Calculated properties

rhombohedral Co8Ga3GeMn4 (space group #166)
functional: DFT-r2SCAN
heat of formation: -0.2 eV/atom

orthorhombic Ba2Ga3Sn (space group #69)
functional: DFT-r2SCAN
heat of formation: -0.6 eV/atom

cubic C31Hf32 (space group #221), spin-restricted
functional: DFT-r2SCAN
heat of formation: -1.1 eV/atom

monoclinic Pb2Rb2Te3 (space group #15)
functional: r²SCAN+rVV10
heat of formation: -0.8 eV/atom

tetragonal Fe3Rh (space group #123)
functional: DFT-r2SCAN
heat of formation: -0.2 eV/atom

tetragonal BaO5PdY2 (space group #127)
functional: DFT-HSE06
heat of formation: -2.8 eV/atom

triclinic O14Pb5Zr5 (space group #1)
functional: r²SCAN+U+rVV10
heat of formation: -2.7 eV/atom

orthorhombic nickel(II) sulfate (NiSO4) (space group #63)
functional: r²SCAN+U+rVV10
heat of formation: -1.5 eV/atom
experimental value: formation enthalpy = -213 kcal/mol, or -1.539 eV/atom (298 K, dissociation pressure)

tetragonal PtRu2U (space group #123)
functional: DFT-r2SCAN
heat of formation: -0.6 eV/atom

tetragonal N5Zr8 (space group #115)
functional: r²SCAN+rVV10
heat of formation: -1.6 eV/atom

orthorhombic NdO3V
functional: DFT-HSE06
heat of formation: -3.2 eV/atom

Ag2NiAlF7 (space group Imma)
functional: r²SCAN+U
heat of formation: -2.5 eV/atom

triclinic GaHf27N54Zr26 (space group #2)
functional: DFT-r2SCAN
heat of formation: -1.9 eV/atom

rhombohedral CuF6Li3 (space group #148)
functional: r²SCAN+U+rVV10
heat of formation: -2.6 eV/atom

Ti15NbN8 (space group Imm2)
functional: DFT-r2SCAN
heat of formation: -1.4 eV/atom

triclinic CaO10V4 (space group #2)
functional: r²SCAN+U
heat of formation: -2.6 eV/atom

monoclinic Al4Ga2O9 (space group #12)
functional: DFT-HSE06
heat of formation: -2.7 eV/atom

monoclinic Al2MnSi (space group #14)
functional: DFT-r2SCAN
heat of formation: -0.2 eV/atom

B2 ScAl (space group Pm-3m)
functional: r²SCAN+rVV10
heat of formation: -0.5 eV/atom

monoclinic Au6Mg3Zn (space group #11)
functional: DFT-r2SCAN
heat of formation: -0.5 eV/atom

BaZr(AsO4)2 (space group C2/m)
functional: r²SCAN+rVV10
heat of formation: -2.4 eV/atom

tetragonal MnSbZr (space group #129)
functional: DFT-r2SCAN
heat of formation: -0.5 eV/atom

rhombohedral CdNi4O8 (space group #166)
functional: DFT-r2SCAN
heat of formation: -1.0 eV/atom

orthorhombic AsBiMg2O6 (space group #63)
functional: DFT-r2SCAN
heat of formation: -2.1 eV/atom

ZrZn (space group Pm-3m)
functional: DFT-r2SCAN
heat of formation: -0.3 eV/atom

monoclinic Dy3S7Sc2 (space group #12)
functional: DFT-r2SCAN
heat of formation: -2.3 eV/atom

CuAu-I AlAs2In
functional: DFT-r2SCAN
heat of formation: -0.5 eV/atom

AuSb7Te16F48 (space group P1)
functional: r²SCAN+rVV10
heat of formation: -1.9 eV/atom

monoclinic As4Si2Sr3 (space group #15)
functional: r²SCAN+rVV10
heat of formation: -1.0 eV/atom

triclinic As8Hg7P8Ru (space group #1)
functional: r²SCAN+rVV10
heat of formation: 0.1 eV/atom

NdPd3S4 (space group Pm-3n)
functional: DFT-r2SCAN
heat of formation: -1.1 eV/atom

Ag8Sn3VTe4S8 (space group Fmm2)
functional: r²SCAN+rVV10
heat of formation: -0.3 eV/atom